| Compound | Case | Functional | Length of the Al–N bond to the leaving group [Å] | Imaginary frequency magnitude [cm⁻¹] | Forming Al–O bond distance [Å] | Bond angle between the attacking and departing groups [deg] |
|---|---|---|---|---|---|---|
| first transition state in the aqueous cleavage of the Al-N bond of AlF2(H2O)-NHAl(OH)2(H2O) (a cluster model of AlN) by H2O2 (keeping its O-O bond) | 3 further explicit waters, etchant at 1 mol/L, a path on which the metal first binds the new group; at this point: Al-O forms | B3LYP-D4/C-PCM | 1.907 | 90 | 2.597 | 79 |